DFT results

| compound | symmetry | method | remark | result |
|---|---|---|---|---|
| AlCo8Nb3 | P3m1 | r²SCAN+SOC | - | orbital moment μL of Al for spins parallel to the c axis -0.002 Bohr magnetons; mL(Al) with spins along the a direction -0.004 Bohr magnetons |
| TcLa2LiO6 | P21/c | r²SCAN shifted to the HSE06 gap | - | α at 589 nm (direct transitions only) 10 per μm |
| Zr2SeS3 | Pmn21 | r²SCAN+SOC | The undoped crystal's own electrons and holes change the coefficient by 10 μV/K or more up to 10¹⁸ per cm³ at 900 K, and the second set's often at heavier doping and lower temperature too. Those values hang on the gap, and on giving electrons and holes the same relaxation time. r2SCAN usually makes a gap too narrow. HSE06 gives these bands a gap of 1.45 eV | intrinsic thermopower at 900 K -4 uV/K |
| Al2HgTeSe3 | P1 | r²SCAN+rVV10 | - | Hg-site Vzz -9.04 ×10²¹ V/m²; quadrupole asymmetry parameter for mercury 0.42; magnitude of the Hg quadrupole coupling constant 84.6 MHz; highest NQR transition frequency for Hg 43.5 MHz |